Ti5TaC5 [P-1], neutral native Ta interstitial (Ta_i), 33-atom cell, chemical potentials of the pure elements / DFT (PBEsol) / defect formation energy: 4.48 eV
LuSeO3F(100) slab [P2_1/m], 8.5 Å thick layer / hybrid DFT (HSE06) / computed band gap: 5.75 eV
AgSO4 [I-4] / DFT (r2SCAN) / DOS within ~0.2 eV of EF: 0.610 states/eV per atom
Sr2Cu [C2/m], (010) surface, 4.3 Å film / hybrid DFT (HSE06) / computed band gap: 0.00 eV
TiRu5Si4(110) slab [P4/mmm], 8.3 Å thick layer / DFT (PBEsol) / computed band gap: 0.00 eV
HfNb2TiO8 [Pmm2], neutral Nb vacancy defect (Vac_Nb) (site 1 of 2), 24-atom cell, chemical potentials of the pure elements / rMS-RPBEl (remark: doubtful: it includes the strain energy of another functional's geometry) / defect formation energy: 3.56 eV
FeZn2Al6 [P31m], Zn-site Cd (Cd_Zn), 1 out of 12 / hybrid DFT (HSE06) / substitutional energy: 0.59 eV
Ti2MoGe2Si4(001) slab [C222], 6.5 Å thick layer / DFT (r2SCAN) / E_vac − EF: 3.79 eV